DFT results

r²SCAN run on orthorhombic Zr6Fe2Pt (Immm, no. 71) finished: magnetic moment = 0.03 μB/atom
r²SCAN+rVV10 run on trigonal CsPdScCl6 (P312, no. 149) finished: magnetic moment = 0.22 μB/atom